Simulation summary

[HSE06 ΔSCF on r2SCAN+rVV10 geometries] OH-terminated m-HfO2(-111) (terminal OH: 2.3 nm⁻², bridging OH: 2.3 nm⁻²), N atom (in C4H13N2OZr; bonded to 2 C and Zr, and to Hf of the surface; one of 2 alike) of the adsorbed product of the step O-Zr(NMe2)3* + H2O → O-Zr(NMe2)2(OH)* + HNMe2 (earlier: Zr(NMe2)4 binds at O-H and loses NMe2 as HNMe2), adsorption density 0.76 nm⁻² (remark: not checked against measurements; the product may have lower forms): ΔBE(N 1s) relative to N bound to 2 C and Zr in Zr(NMe2)4(g) = 0.33 eV
[r2SCAN ΔSCF on r2SCAN+rVV10 geometries] (101) face of alpha-cristobalite SiO2 carrying 4.9 hydroxyls per square nanometre as single silanols, N atom (bonded to 2 C and Mg; accepting an H bond from O; one of 4 alike) of intact adsorbed bis(N,N'-diisopropylacetamidinato)magnesium, adsorption density 0.61 nm⁻² (remark: not checked against measurements; at best metastable, as a reacted form is lower): core-level N 1s binding-energy shift (relative to N bonded to 2 C and Mg in gaseous Mg(iPr-amd)2) = 0.45 eV, initial-state part of the N 1s shift (relative to N bonded to 2 C and Mg in gaseous Mg(iPr-amd)2) = 1.01 eV, final-state (screening) part of the N 1s shift (relative to N bonded to 2 C and Mg in gaseous Mg(iPr-amd)2) = -0.56 eV